Compound, Symmetry, System, Theory, Result
Mg1 Se3 Zn2, I-4m2, "(001)-plane biaxial strain: -3%, cell clamped out of plane", PET-OMat-S (machine-learned potential), total energy per atom referenced to zero strain 16.80 meV atom⁻¹; average in-plane stress (tensile positive) -3.867 GPa
Be1 Hg3 S4, I-42m, -, r²SCAN+D3(BJ)-ATM, atomic volume 22.2 Å³/atom